First-principles data

According to r2SCAN on HSE06 geometries, the Fe_Ga–V_Ga pair in GaN (charge -2, spin 3, about C1 symmetry, nucleus: Ga with 4 N at 1.90 to 1.96 Å, 3.17 Å from the atom with the most spin) (remark: the isotropic part lacks core polarization; in a test radical the isotropic part was over 25% off the all-electron value) has an isotropic hf interaction constant a of ⁶⁹Ga of -8.91 MHz and an anisotropic part (A∥ − a_iso)/2 of the ⁶⁹Ga hyperfine interaction of 1.12 MHz.
According to HSE, an Ir_Ga center in GaInO₄Zn (space group P2/m) (Ga and Zn ordered in rows, charge +1, spin 1/2, about Cs symmetry, nucleus: Ga with 5 O at 1.89 to 2.23 Å, 3.16 Å from the atom with the most spin) (remark: the isotropic part lacks core polarization) has an isotropic hf interaction constant a of ⁶⁹Ga of -10.7 MHz and an anisotropic part (A∥ − a_iso)/2 of the ⁶⁹Ga hyperfine interaction of 0.33 MHz.
According to PBEsol on HSE06 geometries, a V_P center in GaP (charge +2, spin 1/2, about C3v symmetry, nucleus: Ga with 3 P at 2.31 Å, 4.32 Å from the atom with the most spin) (remark: this charge is never the stable one; the isotropic part lacks core polarization) has an isotropic hf interaction constant a of ⁶⁹Ga of 23.4 MHz and an anisotropic part (A∥ − a_iso)/2 of the ⁶⁹Ga hyperfine interaction of 23.2 MHz.
According to HSE, interstitial O in β-Ga2O3 (space group C2/m) (charge -1, spin 1/2, about Ci symmetry, nucleus: Ga with 6 O at 1.87 to 2.11 Å, 3.43 Å from the atom with the most spin, mean of 2 alike) (remark: this charge is never the stable one; the isotropic part lacks core polarization) has an isotropic hf interaction constant a of ⁶⁹Ga of -18.2 MHz and an anisotropic part (A∥ − a_iso)/2 of the ⁶⁹Ga hyperfine interaction of 0.87 MHz.